Calculated properties

When a complex of a C substitutional on O and a Ga substitutional on Si in α-quartz silicon dioxide (-1 charge state, S = 1, near-C1 symmetry) is calculated with r2SCAN on HSE06 geometries (remark: such values missed their lab check; not corrected for spin contamination), the zero-field splitting D (spin-spin part only) is 24269 MHz and the size of the zero-field splitting E (spin-spin part only) is 382 MHz.
We ran DD-PBE0 on HSE06 geometries on a vacancy of Si next to interstitial F in 4H-SiC (P63mc) (4H polytype, charge 0, spin 3/2, on the hexagonal site of Si, about Cs symmetry) (remark: such values missed their lab check; a state with opposed spins is lower; not HSE06's ground state; not corrected for spin contamination; values under 150 MHz may be the supercell's) and found that its zero-field splitting D (spin-spin part only) is 1247 MHz and its size of the zero-field splitting E (spin-spin part only) is 12 MHz.
We ran DD-PBE0 on HSE06 geometries on Mg on C's site in C (Fd-3m) (charge +1, spin 3/2, about Td symmetry) (remark: such values missed their lab check; not corrected for spin contamination; values under 150 MHz may be the supercell's) and found that its zero-field splitting D (spin-spin part only) is 0.00 MHz and its size of the zero-field splitting E (spin-spin part only) is 0.00 MHz.
We ran DD-PBE0 on HSE06 geometries on a C substitutional on O in α-aluminium oxide (R-3c, no. 167) (0 charge state, S = 1, near-C2 symmetry) (remark: such values missed their lab check; not corrected for spin contamination; values under 150 MHz may be the supercell's) and found that its zero-field splitting D (spin-spin part only) is 21390 MHz and its size of the zero-field splitting E (spin-spin part only) is 114 MHz.